DFT results

DFT (PBE) run on Sn2CdZnO6 (space group R3) finished: conduction-band effective mass = 0.18 m₀
DFT (LDA) run on TaYBr5Cl3 (space group P1) finished: conduction-band effective mass = 1.75 m₀
DFT (PBEsol) run on Zn3Cd3Se3TeS2 (space group Cm) finished: conduction-band effective mass = 0.09 m₀
vdW-DF run on Al2In3ScY2N8 (space group Pm) (remark: doubtful) finished: conduction-band effective mass = 0.26 m₀